Simulation summary

CsNpTe2 in No. 194, 237Np Mössbauer spectrum by r2SCAN+rVV10 → neptunium isomer shift referenced to NpAl2 25 mm/s
Tl3AgNp2S6 in No. 12, 237Np Mössbauer spectrum by r2SCAN+rVV10 → neptunium isomer shift referenced to NpAl2 -4 mm/s
PbSc2NpO8 in No. 65, 237Np Mössbauer spectrum by DFT (r2SCAN) → neptunium isomer shift referenced to NpAl2 -62 mm/s
CeNpS3 in Pnma, 237Np Mössbauer spectrum by DFT (r2SCAN) → neptunium isomer shift referenced to NpAl2 23 mm/s
K4AgNp3O12 in No. 229, 237Np Mössbauer spectrum by DFT (r2SCAN) → neptunium isomer shift referenced to NpAl2 -61 mm/s
K2NpI2Cl4 in No. 139, 237Np Mössbauer spectrum by DFT (r2SCAN) → neptunium isomer shift referenced to NpAl2 -4 mm/s
Ba2YNpO6 in No. 12, 237Np Mössbauer spectrum by DFT (r2SCAN) → neptunium isomer shift referenced to NpAl2 -39 mm/s
Na4Np3VS8 in No. 166, 237Np Mössbauer spectrum by DFT (r2SCAN) → neptunium isomer shift referenced to NpAl2 11 mm/s